Simulation summary

(2×1)-reconstructed Si(100) surface with each dimer atom capped by a single H, band of the antisymmetric Hf-Cl stretch of Cl bonded to Hf (2 modes per cell) at the reacting site after the step Si-H* + HfCl4 → Si-HfCl3* + HCl, lateral cell size 1.2 nm² by r2SCAN+rVV10 (remark: the product may have lower forms) -> average interatomic distance in the bonds that stretch 2.303 Å, Cartesian interatomic force constant along the bond 16.1 eV/Å²
Mo in place of one Ni atom 0.3 Å below the Ni/Si-terminated NiSi(111) surface, axes b < a < c, Mo relaxes off the site by BEEF-vdW on rescaled rev-vdW-DF2 geometries (remark: the same calculation in rev-vdW-DF2 missed its lab check on pure metals) -> substitution energy of Mo for Ni relative to solid Mo and ferromagnetic bulk Ni 1.14 eV, E_seg (vs. equivalent site 4.0 Å deep, negative when this site is preferred) -0.16 eV